Computed values

MgCo [Fd-3m] by DFT (PBEsol) → electron phonon coupling lambda (carriers by spin, minority) 0.87, transport electron phonon coupling (carriers by spin, minority) 0.87
YHfPd4Al2 [P-6m2] by PBEsol+SOC → electron phonon coupling lambda 0.36, three lowest branches share of lambda 25 %, superconducting temperature 0.12 K, superconducting temperature anisotropic 0.13 K, superconducting temperature by McMillan's formula 0.14 K, superconducting temperature by Allen and Dynes formula 0.14 K [experiment: Pd2Hf0.5Y0.5Al (alloy, Heusler, Fm-3m): superconducting temperature = 2.9 K (polycrystal, transition midpoint, resistivity)]
Zr2CSb [P63/mmc] by DFT (r2SCAN) → electron phonon coupling lambda 0.58, three lowest branches share of lambda 29 %, superconducting temperature 2.5 K, superconducting temperature anisotropic 2.6 K, superconducting temperature by McMillan's formula 2.9 K, superconducting temperature by Allen and Dynes formula 3.0 K
AuIn2 [Fm-3m] by PBEsol+SOC → electron phonon coupling lambda 0.39, three lowest branches share of lambda 54 %, superconducting temperature 0.12 K, superconducting temperature anisotropic 0.12 K, superconducting temperature by McMillan's formula 0.14 K, superconducting temperature by Allen and Dynes formula 0.14 K [experiment: superconducting temperature = 0.2 K (approximate value)]
Ta4GaC3 [P63/mmc] by DFT (r2SCAN) → electron phonon coupling lambda 0.48, three lowest branches share of lambda 10 %, superconducting temperature 1.2 K, superconducting temperature anisotropic 1.3 K, superconducting temperature by McMillan's formula 1.5 K, superconducting temperature by Allen and Dynes formula 1.5 K
Hf2Al [I4/mcm] by DFT (r2SCAN) → electron phonon coupling lambda 0.55, three lowest branches share of lambda 38 %, superconducting temperature 1.4 K, superconducting temperature anisotropic 1.7 K, superconducting temperature by McMillan's formula 1.6 K, superconducting temperature by Allen and Dynes formula 1.6 K
TiP-type hafnium phosphide by PBEsol+SOC → electron phonon coupling lambda 0.19, three lowest branches share of lambda 18 %, superconducting temperature 0.00 K, superconducting temperature anisotropic 0.00 K, Sommerfeld coefficient with phonon enhancement 1.3 mJ/(K² mol of formula units), states of both spins at Fermi level 0.23 per eV per atom
FeCuSb [P4/nmm] by DFT (PBEsol) → electron phonon coupling lambda (carriers by spin, minority) 0.12, transport electron phonon coupling (carriers by spin, minority) 0.15
HoCd3 [Cmcm] by DFT (r2SCAN) → electron phonon coupling lambda 0.35, three lowest branches share of lambda 24 %, superconducting temperature without 4f moments 0.00 K, superconducting temperature anisotropic without 4f moments 0.00 K, Sommerfeld coefficient with phonon enhancement 5.3 mJ/(K² mol of formula units), states of both spins at Fermi level 0.42 per eV per atom
HoIrSn [P-62m] by DFT (r2SCAN) → electron phonon coupling lambda 0.72, three lowest branches share of lambda 33 %, superconducting temperature without 4f moments 2.9 K, superconducting temperature anisotropic without 4f moments 3.7 K, superconducting temperature by McMillan's formula without 4f moments 3.2 K, superconducting temperature by Allen and Dynes formula without 4f moments 3.4 K
B2 IrAl [Pm-3m] by DFT (r2SCAN) → electron phonon coupling lambda 0.09, three lowest branches share of lambda 83 %, superconducting temperature 0.00 K, superconducting temperature anisotropic 0.00 K, Sommerfeld coefficient with phonon enhancement 0.93 mJ/(K² mol of formula units), states of both spins at Fermi level 0.18 per eV per atom
Au5Sn [R32] by PBEsol+SOC → electron phonon coupling lambda 0.47, three lowest branches share of lambda 37 %, superconducting temperature 0.36 K, superconducting temperature anisotropic 0.38 K, superconducting temperature by McMillan's formula 0.42 K, superconducting temperature by Allen and Dynes formula 0.43 K [experiment: superconducting temperature = 1.1 K]
Ba2PtIrN2 [Pmmm] by PBEsol+SOC → electron phonon coupling lambda 0.12, three lowest branches share of lambda 25 %, superconducting temperature 0.00 K, superconducting temperature anisotropic 0.00 K, Sommerfeld coefficient with phonon enhancement 4.7 mJ/(K² mol of formula units), states of both spins at Fermi level 0.30 per eV per atom
NdMgPt [P-62m] by DFT (r2SCAN) → electron phonon coupling lambda 0.77, three lowest branches share of lambda 21 %, superconducting temperature without 4f moments 3.6 K, superconducting temperature anisotropic without 4f moments 3.8 K, superconducting temperature by McMillan's formula without 4f moments 3.8 K, superconducting temperature by Allen and Dynes formula without 4f moments 4.0 K
TbRu2Si2 [I4/mmm] by DFT (r2SCAN) → electron phonon coupling lambda 0.29, three lowest branches share of lambda 25 %, superconducting temperature without 4f moments 0.00 K, superconducting temperature anisotropic without 4f moments 0.00 K, Sommerfeld coefficient with phonon enhancement 6.2 mJ/(K² mol of formula units), states of both spins at Fermi level 0.41 per eV per atom
TiNiAs [Pnma] by DFT (r2SCAN) → electron phonon coupling lambda 0.41, three lowest branches share of lambda 20 %, superconducting temperature 0.41 K, superconducting temperature anisotropic 0.48 K, superconducting temperature by McMillan's formula 0.47 K, superconducting temperature by Allen and Dynes formula 0.47 K
BaMg2Au2 [I4/mmm] by DFT (r2SCAN) → electron phonon coupling lambda 0.28, three lowest branches share of lambda 40 %, superconducting temperature 0.00 K, superconducting temperature anisotropic 0.00 K, Sommerfeld coefficient with phonon enhancement 6.2 mJ/(K² mol of formula units), states of both spins at Fermi level 0.41 per eV per atom
antiperovskite Fe3PdN by DFT (PBEsol) → electron phonon coupling lambda (carriers by spin, minority) 0.57, transport electron phonon coupling (carriers by spin, minority) 0.57
BaAl4 [I4/mmm] by DFT (r2SCAN) → electron phonon coupling lambda 0.31, three lowest branches share of lambda 31 %, superconducting temperature 0.00 K, superconducting temperature anisotropic 0.00 K, Sommerfeld coefficient with phonon enhancement 3.7 mJ/(K² mol of formula units), states of both spins at Fermi level 0.24 per eV per atom
Cu6ZnGe [P-6m2] by DFT (r2SCAN) → electron phonon coupling lambda 0.30, three lowest branches share of lambda 27 %, superconducting temperature 0.00 K, superconducting temperature anisotropic 0.00 K, Sommerfeld coefficient with phonon enhancement 7.2 mJ/(K² mol of formula units), states of both spins at Fermi level 0.29 per eV per atom
Ba2PdPtIn4 [Amm2] by DFT (r2SCAN) → electron phonon coupling lambda 0.36, three lowest branches share of lambda 28 %, superconducting temperature 0.00 K, superconducting temperature anisotropic 0.00 K, Sommerfeld coefficient with phonon enhancement 10 mJ/(K² mol of formula units), states of both spins at Fermi level 0.40 per eV per atom
SrMg6Zn6 [Immm] by DFT (r2SCAN) → electron phonon coupling lambda 0.33, three lowest branches share of lambda 14 %, superconducting temperature 0.00 K, superconducting temperature anisotropic 0.00 K, Sommerfeld coefficient with phonon enhancement 14 mJ/(K² mol of formula units), states of both spins at Fermi level 0.33 per eV per atom
Cu3Au-type ScIr3 by DFT (r2SCAN) → electron phonon coupling lambda 0.87, three lowest branches share of lambda 37 %, superconducting temperature 7.5 K, superconducting temperature anisotropic 7.2 K, superconducting temperature by McMillan's formula 7.7 K, superconducting temperature by Allen and Dynes formula 8.0 K
Zr5Sb3As [P63/mcm] by DFT (r2SCAN) → electron phonon coupling lambda 0.75, three lowest branches share of lambda 13 %, superconducting temperature 5.1 K, superconducting temperature anisotropic 5.8 K, superconducting temperature by McMillan's formula 5.4 K, superconducting temperature by Allen and Dynes formula 5.6 K